[SCAN] InGaBAl3N6 (Cm) (remark: doubtful: the cells may differ in a second way, such as a distortion that only some of them made, so their differences needn't come from the stated change): directionally averaged hole effective mass (harmonic mean) = 0.726 m_0